First-principles data

* Ga2STe, gallium-site zinc (Zn_Ga) (next to 1 Ga, 1 S and 2 Te) in a sheet, 1-in-16 replacement: GAM (remark: doubtful) ionization energy 5.23 eV
* AuCa4N2Sn (Amm2): GGA-PBEsol elastic Debye temperature 300.8 K
* F6MnTi (Fm-3m): WC (remark: doubtful: it includes the strain energy of another functional's geometry) formation energy -2.97 eV per atom
* Al2Co2HfIr2Mn (P-4m2), aluminum-site gallium (Ga_Al) (8-fold site), 1-in-8 replacement: r²SCAN substitution energy 0.76 eV
* IrNiSrZn (11-20) surface (R3m), 8.4 Å thick: GGA-PBEsol density of states within about 0.2 eV of the Fermi level 0.791 states/eV per atom
* CHfN2Nb3 (C2), niobium-site molybdenum (Mo_Nb) (site 3 of 3), 1-in-15 replacement: r²SCAN density of states within about 0.4 eV of the Fermi level 0.385 states/eV per atom
* AgLaMo2O8 (I-4): r²SCAN (remark: doubtful) electron effective mass 1.60 electron masses
* alpha-C3Mg2, magnesium-site nickel (Ni_Mg), 12.5% Ni-doped: PBEsol+DMFT largest lasting moment of a d shell in the paramagnet 0.730 μB, largest instantaneous moment of a d shell 1.079 μB
* PdGeS2Se (C2/m), O substituting for S (2-fold site), 1 in 12: DD-r2SCANH theoretical widest gap near the Fermi level 2.113 eV, theoretical gap between filled and empty levels 2.113 eV
* Al3Ir (010) surface (Cmcm), 9.5 Å thick: DFT-LDA theoretical band gap 0.00 eV
* wolframite-type MgO4W (P2/c), oxygen-site bromine (Br_O) (next to 1 W), 1-in-16 replacement: DFT-LDA (remark: doubtful: it includes the strain energy of another functional's geometry) substitution energy 5.35 eV
* Cd2MgSTe2 (11-20) surface (P3m1), 6.6 Å thick: r²SCAN surface energy 0.33 J/m²